Calculated properties

Rb2HfO2(OH)2 (C2/m) was studied in DFT-r2SCAN, where its electron mass 30° off the ab-plane normal equals 0.44 m0, its electron effective mass at 17° from [10−1] equals 0.48 m0 and its electron effective mass along the b axis equals 0.50 m0.
CsPbYCl6 (P312) was studied in r2SCAN+rVV10, where its effective mass of conduction electrons within the a–b plane equals 3.2 m0 and its me* along c equals 3.6 m0.